1. TiSr2O3F2 in P4/nmm, #129: DFT (r2SCAN) directionally averaged hole effective mass (harmonic mean) 1.473 m_e
2. BiCdRbF6 in P312, #149: DFT (PBEsol) (remark: doubtful) directionally averaged hole effective mass (harmonic mean) 6.832 m_e
3. Al2BaGe2O8 in P-3, #147: DFT (PBEsol) (remark: doubtful) directionally averaged hole effective mass (harmonic mean) 6.273 m_e
4. GaAlZn3CdAg2S8 in P1, #1: r2SCAN+SOC directionally averaged hole effective mass (harmonic mean) 0.661 m_e
5. InLuOSe2 in P4/nmm, #129: hybrid DFT (HSE06) (remark: doubtful) directionally averaged hole effective mass (harmonic mean) 0.746 m_e
6. ZnHgSe2 in Pmc21, #26: MN15-L directionally averaged hole effective mass (harmonic mean) 0.189 m_e
7. Ti4PdPt3Ge4 in P-43m: DFT (r2SCAN) directionally averaged hole effective mass (harmonic mean) 0.653 m_e, Γ-point frequency of the computational cell's topmost phonon branch 290.8 cm⁻¹, energy relative to the composition-weighted average of TiPtGe and TiPdGe in their F-43m forms 0.998 meV per atom
8. Mg2Cd2S3Se in R3m, #160: SCAN+rVV10 directionally averaged hole effective mass (harmonic mean) 0.497 m_e
9. SnBaN2 in I-42d, #122: SOGGA directionally averaged hole effective mass (harmonic mean) 1.208 m_e, modulus of rigidity (Hill average) 33.12 GPa, modulus of elasticity (Hill average) 88.30 GPa, C11 201.1 GPa, C12 70.00 GPa
10. SnNi2O4 in Fd-3m, #227: PBEsol+U (remark: not the ground state) directionally averaged hole effective mass (harmonic mean) 1.651 m_e, largest on-site spin moment 1.786 Bohr magnetons
11. GaAlAu2S4 in I-4, #82: WC directionally averaged hole effective mass (harmonic mean) 0.273 m_e
12. ScCuTe2 in I-42d, #122: DFT (r2SCAN) (remark: doubtful) directionally averaged hole effective mass (harmonic mean) 1.951 m_e